Computed values

V3Mn2Ru (P4/mmm), (001) surface / r2SCAN / γ$_{surf}$ 3.00 J m⁻²
La5Sb4Te (Immm), (010) surface / RPBE (remark: on (010), next to La) / RPBE energy barrier for dissociative chemisorption of CO$_{2}$(g) 0.54 eV / dissociation barrier of adsorbed CO$_{2}$ (RPBE) 1.17 eV / E$_{TS}$ for CO$_{2}$ dissociation in RPBE 0.54 eV / DFT-RPBE energy of side-by-side CO$_{2}$ dissociation products -0.21 eV